We ran PBEsol on trigonal NiZnSn2 (space group P-3m1) and found that its elastic modulus C13 is 52.24 GPa, its elastic modulus C33 is 161.4 GPa, its elastic modulus C44 is 47.01 GPa, its ν_VRH is 0.302, its polycrystalline P-wave velocity is 4.185 km/s and its isotropic aggregate VS is 2.228 km/s. When hexagonal La3AgSiS7 (space group P63) (biaxially strained by -1.5% in the (0001) plane) is calculated with HSE06, the theoretical bandgap energy is 2.98 eV.